formula	symmetry	case	functional	remark	net spin moment [Bohr magnetons per atom]	measured
orthorhombic Cu3Ni2	Immm, orthorhombic	-	r²SCAN	-	0.20	-
orthorhombic Pd3Rh	Pmmm, orthorhombic	-	MS-PBEl	doubtful	0.00	-
cubic chromium diarsenide (CrAs2)	Pa-3, cubic	-	PBEsol+SOC	-	0.90	-
rhombohedral AgCo	R-3m, rhombohedral	-	PBEsol+SOC	-	0.85	-
rhombohedral Fe6PbSi	R-3m, rhombohedral	-	LAK	-	2.05	-
tetragonal strontium ferromolybdate (Sr2FeMoO6)	P4/mmm, tetragonal	-	vdW-DF	-	0.33	Sr2FeMoO6 (tetragonal, I4/m): saturation moment per atom 0.35 μB
tetragonal BaO6Ru2Sn	P4/mmm, tetragonal	-	HSE	-	0.40	-
tetragonal GePu3	P4mm, tetragonal	-	rMS-RPBEl	-	0.00	-
orthorhombic FeGePb	Ima2, orthorhombic	-	r²SCAN	-	0.70	-
tetragonal CoSi2TaZr	I-4m2, tetragonal	-	HSE	-	0.45	-
triclinic Al11Cr4	P-1, triclinic	at 12 GPa	PBEsol+SOC	doubtful: the cells may differ in a second way, such as a distortion that only some of them made, so their differences needn't come from the stated change	0.00	-
Nb3VO8	Pmmm	-1.6% uniaxial strain along [100]	GGA-PBEsol	-	0.17	-
tetragonal CoPd2Pt	I-4m2, tetragonal	-	HSE	-	0.80	-
cubic FeNiTiZn	F-43m, cubic	on the lattice of TiFeNiAl	HSE	doubtful	0.00	-
Fe2IrAl3	P4/mmm	-	vdW-DF2	-	0.18	-
Ba2LaIrO6	C2/m	-1% biaxial strain in the (001) plane	r²SCAN	-	0.20	-